Calculated properties

When the band of the O-H stretch of weakly hydrogen-bonded OH bonded to Si (2 modes per cell) at the reacting site after the step In-O-H* + HfCl4 → In-O-HfCl3* + HCl (earlier: InMe3 binds at O-H and loses Me as CH4, then H2O replaces the grafted group's Me with OH, releasing CH4 (twice)) on (101) surface of α-cristobalite SiO₂ with 4.9 Q³ silanols/nm² (1.6 nm² per periodic cell) is calculated with r2SCAN+rVV10 (remark: such values missed their lab check in r2SCAN+rVV10; the product may have lower forms), the intensity-weighted band centre (harmonic) is 3763 cm-1 and the ν̃_harm with H replaced by ²H is 2740 cm-1.